Computed values

Formula & Case & Functional & Remark & Result \\
\hline
fluorinated monoclinic HfO2(001), with 7.6 bridging F per nm² & surface Hf atom (bonded to 4 O, 2 F and H, and to B of the adsorbate; 1.0 Å below the adsorbate-free surface's top heavy atom) beside reacted B2H6 (rearranged), coverage 0.95 per nm² & r²SCAN on r²SCAN+rVV10 geometries & one of several forms of this termination; the surface is metastable, as it has a lower form; other products may be lower & Bader charge of Hf (ground state) 2.67 e; Bader charge of Hf (with the core hole, counting its charge) 2.80 e \\
monoclinic HfO2(010) between TiN(001) electrodes & Hf atom (bonded to 7 O at 1.93 to 2.35 Å; bonded to the added O; 5.3 Å into the monoclinic HfO2(010) from the electrode's outer plane) at interstitial O (4.1 Å into the monoclinic HfO2(010) from the electrode's outer plane) in a stack & DFT-r2SCAN & one small model of the interface; the stack has a lower, rebuilt form; includes a wider rearrangement of the stack; atoms move off their sites & Bader charge of Hf (ground state) 2.69 e \\